{"compound": "ordered In₀.₅Ga₀.₅P₀.₂₅As₀.₇₅", "space_group": "P3m1", "system": "+3.6% uniaxial strain along [0001], other dimensions held", "method": "PET-OMAD-S (machine-learned potential)", "energy relative to the unstrained cell [meV/atom]": 12.23, "uniaxial stress, positive in tension [GPa]": 4.204}
{"compound": "Sc₂KF₇", "space_group": "Cmmm", "method": "mBEEF", "formation energy [eV/atom]": -4.0}
{"compound": "SnGa₂CdO₆", "space_group": "P3̄m1", "method": "SevenNet-l3i5+D3(BJ) (machine-learned potential)", "elastic constant C44 [GPa]": 43.22, "Poisson's ratio (Hill average)": 0.313}
{"compound": "Cu₃Ni", "space_group": "Pmmm", "method": "PBEsol", "formation energy [eV/atom]": 0.0}
{"compound": "IrKS₂", "space_group": "P6₃/mmc", "method": "HSE06", "calculated smallest direct gap [eV]": 2.383}
{"compound": "NiSi2", "space_group": "Fm-3m", "method": "HISS", "density of states within about 0.2 eV of the Fermi level [states/eV per atom]": 0.217, "mean Fermi velocity [10⁵ m/s]": 7.875}
{"compound": "HfMgF₆", "space_group": "C2/m", "method": "PBEsol", "remark": "doubtful", "hole mass (harmonic mean over directions) [m_e]": 3.429}
{"compound": "Mo₂W₅Nb", "space_group": "I4/mmm", "method": "HSE06", "remark": "without LO-TO splitting", "highest zone-center phonon frequency [cm-1]": 286}
{"compound": "SnKH", "space_group": "Ama2", "method": "PET-OMAD-S (machine-learned potential)", "lowest optical phonon at the zone centre (negative if imaginary) [cm⁻¹]": 51.67}
{"compound": "ordered Ta₀.₅Nb₀.₅N", "space_group": "P31m", "method": "SevenNet-0 (machine-learned potential)", "formation energy [eV/atom]": -0.9}
{"compound": "CaBi2O6", "space_group": "P-31m", "method": "BLYP+D3(BJ)", "remark": "doubtful: it relaxed to a cell whose proportions differ from the given one's by over 8%", "hole mass (harmonic mean over directions) [m_e]": 3.431, "shear modulus (Hill average) [GPa]": 37.91, "Young's modulus (Hill average) [GPa]": 98.49, "elastic constant C11 [GPa]": 170.2, "elastic constant C12 [GPa]": 88.38}
{"compound": "Co4Ti3Al", "space_group": "Im-3m", "method": "vdW-DF-cx", "formation energy [eV/atom]": -0.5}
{"compound": "PbB₂HfO₆", "space_group": "R3̄", "method": "PBEsol", "calculated smallest direct gap [eV]": 4.304}
{"compound": "Pb₃STeSe", "space_group": "C2/m", "method": "vdW-DF-cx", "remark": "doubtful", "mean electron effective mass [m_e]": 0.13}
{"compound": "ordered AlTa₀.₅Nb₀.₅S₄", "space_group": "Immm", "method": "SevenNet-l3i5 (machine-learned potential)", "lowest optical phonon at the zone centre (negative if imaginary) [cm⁻¹]": -88.20}
{"compound": "Cu4TiTe4", "space_group": "I-42m", "method": "HSE06", "calculated smallest direct gap [eV]": 1.839}
{"compound": "ZnCoRuHf", "space_group": "F4̄3m", "method": "HSE06", "formation energy [eV/atom]": -0.3}
{"compound": "LiScNiGe", "space_group": "F-43m", "system": "on the lattice of LiScNiSi", "method": "PBEsol", "net magnetic moment [μB/atom]": 0.0}
{"compound": "MnP-type PdSi", "space_group": "Pnma", "system": "-1.2% uniaxial strain along [001]", "method": "HSE06", "lowest optical phonon at the zone centre (negative if imaginary) [cm⁻¹]": 91.76}
{"compound": "ordered Mg₀.₅Hg₀.₅Se₀.₂₅Te₀.₇₅", "space_group": "P3m1", "method": "rev-vdW-DF2", "remark": "doubtful: it includes the strain energy of another functional's geometry", "formation energy [eV/atom]": -0.5}
{"compound": "CaIrRuSn2", "space_group": "I-4m2", "method": "PET-OMAD-S (machine-learned potential)", "bulk modulus [GPa]": 98}
{"compound": "InTeS", "space_group": "Cmcm", "method": "r2SCAN", "remark": "without LO-TO splitting", "highest zone-center phonon frequency [cm-1]": 247}
{"compound": "ordered AgIn₀.₅Ga₀.₅O₂", "space_group": "Pnnm", "method": "PET-MAD-S 1.6+D3(BJ) (machine-learned potential)", "remark": "without LO-TO splitting", "highest zone-center phonon frequency [cm-1]": 668}
{"compound": "GaCuNi₂", "space_group": "P4/mmm", "method": "AM05", "formation energy [eV/atom]": -0.3}